DFT results

a-InGaO (In:Ga = 3:1), O atom (neighbours Ga at 2.01 Å (which has 5 O), In at 2.18 Å (6 O), In at 2.18 Å (5 O), In at 2.19 Å (6 O); 3.07 Å from the defect) at an O vacancy (charge +2; the missing O was bonded to 3 In and 1 Ga; nearest metals Ga at 1.9 Å, In at 2.3 Å, In at 2.5 Å, In at 2.5 Å and In at 3.4 Å); LAK ΔSCF on r²SCAN geometries (remark: not checked against measurements; a learned potential made the glass; includes a lasting rearrangement of the glass; without the cell's charged background, about 0.2 eV higher per unit of positive charge); O 1s core-level binding energy shift relative to the O average in the defect-free film: 0.14 eV
orthorhombic Hf0.5Zr0.5O2(100) on amorphous SiO2, O atom (bonded to 1 Si at 1.61 Å, 1 Zr at 2.07 Å and 1 Hf at 2.46 Å; 0.5 Å from the defect's centre; 0.1 Å into the orthorhombic Hf0.5Zr0.5O2 from the interface) at an O vacancy (charge +2; 0.3 Å into the orthorhombic Hf0.5Zr0.5O2 from the interface) in a stack; PBEsol ΔSCF on HSE06 geometries (remark: atoms' shifts narrowly missed their lab check; one small model of the interface; the alloy is an ordered stand-in; includes a wider rearrangement of the stack; atoms move off their sites; the defect has rebonded away from its first site; not converged with the cell's size); ΔEB(O 1s) relative to the same atom in the defect-free system: 0.81 eV; O 1s core-level shift in the initial-state approximation, with respect to the same atom in the absence of the defect: 0.81 eV
SiO2 layer on the (001) surface of silicon, O atom (bonded to 1 B at 1.37 Å and 1 Si at 1.65 Å with an angle of 131°; bonded to the added B; 2.0 Å into the amorphous SiO2 from the interface) at a Si dangling bond (backed by three O) with B in place of the Si (charge 0; 3.3 Å into the amorphous SiO2 from the interface) in a stack; HSE06 ΔSCF (remark: atoms' shifts narrowly missed their lab check; one small model of the interface); EB − ⟨EB⟩ for O 1s (average taken inside the amorphous SiO2 without the defect): -0.31 eV
reduced-density amorphous InGaZnO4 (ρ = 5.53 g cm⁻³), O atom (of a hydroxyl; neighbours Zn at 1.99 Å (which has 4 O), Zn at 2.05 Å (4 O), In at 2.50 Å (4 O); H at 0.974 Å; 0.97 Å from the defect) at interstitial H (charge -1; as a hydroxyl; nearest metals Zn at 2.5 Å, Zn at 2.5 Å, In at 2.6 Å, Ga at 2.7 Å and Ga at 2.9 Å); HSE06 ΔSCF on r²SCAN geometries (remark: a learned potential made the glass; metals trap two of the electrons, and in HSE06 such forms are almost never as stable as charge +1; without the cell's charged background, about 0.2 eV higher per unit of positive charge); O 1s core-level binding energy shift relative to the O average in the defect-free film: 0.36 eV
Si0.5Ge0.5(100)(2×1) surface with one hydrogen atom bonded to each end of every dimer, O atom (in C2H5O2; bonded to H and C) of reacted acetic acid (turned into C2H5O2 (with H from the slab, on Si)), adsorbate coverage of 0.82 per nm²; r²SCAN ΔSCF on r²SCAN+rVV10 geometries (remark: not checked against measurements; one random arrangement of the alloy; other products may be lower); XPS chemical shift of O 1s vs. O bonded to H and C in the free AcOH molecule: -2.48 eV; initial-state part of the O 1s shift (relative to O bonded to H and C in gaseous AcOH): -0.56 eV; final-state (screening) part of the O 1s shift (relative to O bonded to H and C in gaseous AcOH): -1.92 eV
amorphous ZrO2 on an amorphous SiO2 substrate, O atom (bonded to 4 Zr at 2.18 to 2.27 Å; 2.0 Å into the amorphous ZrO2 from the interface) in a stack; PBEsol ΔSCF on HSE06 geometries (remark: atoms' shifts narrowly missed their lab check; one small model of the interface); O 1s core-electron binding energy shift (ΔCEBE), with the a-ZrO2 interior average set to zero: 0.46 eV; initial-state shift ΔEB of the O 1s level relative to its mean in the interior of the amorphous ZrO2: 0.42 eV; final-state contribution to the O 1s core-level shift relative to the mean line inside the amorphous ZrO2: 0.04 eV
α-cristobalite SiO2(101) slab with single (Q3) silanols at a coverage of 4.9 nm⁻², O atom (in H3HfO3; bonded to H and Hf; accepting an H bond from O; one of 3 alike) of the adsorbed product of the step O-HfCl(OH)2* + H2O → O-Hf(OH)3* + HCl (earlier: HfCl4 binds at O-H and loses Cl as HCl, then H2O replaces the grafted group's Cl with OH, releasing HCl (twice)), adsorbate coverage of 0.61 per nm²; r²SCAN ΔSCF on r²SCAN+rVV10 geometries (remark: not checked against measurements; the product may have lower forms); XPS chemical shift of O 1s vs. O bonded to 2 H in H2O(g): -2.17 eV; O 1s CLS in the initial-state approximation, relative to O bonded to 2 H in an isolated H2O molecule: 0.32 eV; final-state relaxation contribution to the O 1s chemical shift from oxygen bonded to 2 hydrogen atoms in the free H2O molecule: -2.49 eV
clean NiSi(010) (Pnma setting, b the shortest axis), O atom (bonded to C; one of 4 alike) of intact adsorbed Mo(CO)6, adsorbate coverage of 0.89 per nm²; PBEsol ΔSCF on r²SCAN+rVV10 geometries (remark: not checked against measurements; the thin slab distorts; the surface is metastable, as it has a lower form; at best metastable, as a reacted form is lower; a bond of the surface opens); O 1s binding energy plus the adsorbate-free surface's work function, minus the 1s binding energy of O bonded to C in gaseous hexacarbonylmolybdenum: -2.33 eV
Si(100)-(2×1):H with H–Si–Si–H dimers, O atom (in C5H13O2Si; bonded to C and Si; one of 2 alike) of the adsorbed product of the step Si-H* + Si(nPr)(OMe)3 → Si-Si(nPr)(OMe)2* + MeOH, adsorbate coverage of 0.85 per nm²; PBEsol ΔSCF on r²SCAN+rVV10 geometries (remark: not checked against measurements; the product may have lower forms); core-level O 1s binding-energy shift (relative to O bonded to C and Si in gaseous Si(nPr)(OMe)3): -1.19 eV
am-Ga2O3, O atom (of those within 4 Å) whose 1s level changes most at an O vacancy (charge +2); r²SCAN ΔSCF (remark: not checked against measurements; a learned potential made the glass; without the cell's charged background, about 0.2 eV higher per unit of positive charge; some sites aren't minima in HSE06; some sites include a lasting rearrangement of the glass); average O 1s chemical shift from the mean oxygen binding energy in the defect-free film (16 sites): 0.41 eV; O 1s core-level binding energy shift relative to the O average in the defect-free film (minimum over 16 sites): 0.00 eV; O 1s binding energy minus its mean over O atoms in the defect-free film, highest of 16 sites: 0.80 eV
monoclinic hafnium oxide (P2_1/c, monoclinic), vacant O site complexed with a H interstitial defect, charge +1, on the O site with 3 Hf at 2.04 to 2.14 Å, atom: O with 4 Hf at 2.13 to 2.30 Å, 2.4 Å from the defect; r²SCAN ΔSCF (remark: such values missed their lab check; the H fills the vacancy); O 1s core-level shift relative to the same site in the perfect crystal: 0.45 eV; O 1s binding energy minus its site-averaged value in the defect-free lattice: 0.69 eV; initial-state term of ΔEB(O 1s) (defective minus perfect crystal, same site): 0.50 eV; final-state relaxation contribution to the O 1s BE shift from the perfect-lattice value at the same site: -0.05 eV
zinc oxide, F-on-O substitution, charge +1, atom: O with 4 Zn at 1.93 to 1.99 Å, 3.2 Å from the defect; HSE06 ΔSCF on r²SCAN geometries (remark: such values missed their lab check); O 1s binding energy shift with respect to the pristine bulk: 0.56 eV
amorphous HfO2 on amorphous InGaZn4O7, O atom (bonded to 3 Hf at 1.94 to 2.21 Å; 3.2 Å from the defect's centre; 1.9 Å into the amorphous HfO2 from the interface) at an O vacancy with 2 N in place of 2 O beside it (charge +2; 0.8 Å into the amorphous InGaZn4O7 from the interface) in a stack; HSE06 ΔSCF (remark: atoms' shifts narrowly missed their lab check; one small model of the interface; includes a wider rearrangement of the stack; atoms move off their sites); ΔEB(O 1s) relative to the same atom in the defect-free system: 0.88 eV
clean Cu(111) surface, O atom (bonded to H and C) of intact adsorbed CF3COOH, adsorbate coverage of 1.14 per nm²; RPBE ΔSCF on r²SCAN+rVV10 geometries (remark: not checked against measurements); ΔBE(O 1s) vs. O bonded to H and C in CF3COOH(g), bare-surface work function added: -2.99 eV
TiN(001)/m-HfO2(010)/TiN(001) stack, O atom (bonded to 3 Hf at 2.07 to 2.16 Å; 2.0 Å from the defect's centre; 3.6 Å into the monoclinic HfO2(010) from the electrode's outer plane) at an O vacancy (2.0 Å into the monoclinic HfO2(010) from the electrode's outer plane) in a stack; LAK ΔSCF on r²SCAN geometries (remark: atoms' shifts narrowly missed their lab check; one small model of the interface; the stack has a lower, rebuilt form; the shift's zero is unsure by a few tenths of an eV); O 1s binding energy shift referenced to the average in defect-free monoclinic HfO2(010) at 3–5.5 Å from the metal: -0.35 eV
a-InGaO (In:Ga = 1:1), O atom (neighbours Ga at 1.81 Å (which has 4 O), In at 2.06 Å (6 O), In at 2.30 Å (6 O); 2.9 Å from the defect) at an O vacancy (charge 0; the missing O was bonded to 1 In and 2 Ga; nearest metals Ga at 1.6 Å, In at 2.2 Å, Ga at 3.1 Å, Ga at 3.7 Å and In at 3.8 Å); HSE06 ΔSCF on r²SCAN geometries (remark: not checked against measurements; a learned potential made the glass); O 1s core-level binding energy shift relative to the O average in the defect-free film: 0.08 eV